At the RPBE//r2SCAN+rVV10 level, the reaction Zn* + 2 F* + 2 CH4(g) → Zn vacancy + Zn(CH3)2(g) + 2 HF(g) at a top Zn atom (originally bonded to 5 F) on (110) ZnF2 (periodic surface cell, 1.65 nm² in area) (remark: r2SCAN+rVV10 missed its lab check on which materials etch) shows an overall ΔE per removed atom of 3.52 eV.

At the RPBE//r2SCAN+rVV10 level, the reaction Hf* + 4 F* + 2 NH3(g) → Hf vacancy + HfF4(NH3)2(g) at a top Hf atom (originally bonded to 6 F) on non-crystalline HfF4 (periodic surface cell, 1.39 nm² in area) (remark: not checked against measurements; one site of one small amorphous model) shows an overall ΔE per removed atom of -0.53 eV.

At the RPBE//r2SCAN+rVV10 level, the reaction Sr* + 2 F* + Hacnac(g) → Sr vacancy + SrF(acnac)(g) + HF(g) (acnac = 4-iminopent-2-en-2-olate) at a top Sr atom (originally bonded to 7 F) on SrF2(111) (1.29 nm² cell) (remark: r2SCAN+rVV10 missed its lab check on which materials etch) shows an overall ΔE per removed atom of 5.13 eV.

At the HSE06-D3(BJ)//r2SCAN+rVV10 level, the reaction Zr* + 4 F* + Hacac(g) → Zr vacancy + ZrF3(acac)(g) + HF(g) at a top Zr atom (originally bonded to 6 F) on (-111)-oriented β-ZrF4 surface (periodic surface cell, 1.80 nm² in area) (remark: r2SCAN+rVV10 missed its lab check on which materials etch) shows an overall ΔE per removed atom of 2.19 eV.

At the r2SCAN+rVV10 level, the reaction Sn* + 4 F* + 3 CH3SH(g) → Sn vacancy + SnF(SCH3)3(g) + 3 HF(g) at a top Sn atom (originally bonded to 6 F) on (001) SnF4 (periodic surface cell, 1.65 nm² in area) (remark: this method missed its lab check on which materials etch) shows an overall ΔE per removed atom of 3.99 eV.

At the RPBE//r2SCAN+rVV10 level, the etch reaction LaF3(s) + 2 HBr(g) → LaFBr2(g) + 2 HF(g) of periodic bulk crystal of LaF3 (P-3c1) (remark: only r2SCAN+rVV10 has a lab check's verdict) shows an overall ΔE per removed atom of 2.44 eV.

According to HSE06-D3(BJ)//r2SCAN+rVV10, the etch reaction MnCl2(s) + 2 CO(g) → MnCl2(CO)2(g) of periodic bulk crystal of MnCl2 (R-3m) (remark: only r2SCAN+rVV10 has a lab check's verdict; another spin state is close in energy) has an overall ΔE per removed atom of 1.74 eV.

At the r2SCAN+rVV10 level, the reaction Sn* + 4 F* + 2 Al(CH3)3(g) → Sn vacancy + SnF2(CH3)2(g) + 2 AlF(CH3)2(g) at a top Sn atom (originally bonded to 5 O and 1 F) on SnO2(110) (rutile, fluorinated, F coverage 9.3 nm⁻²) (periodic surface cell, 1.29 nm² in area) (remark: this method missed its lab check on which materials etch; sensitive to the slab's thickness) shows an overall ΔE per removed atom of 2.70 eV.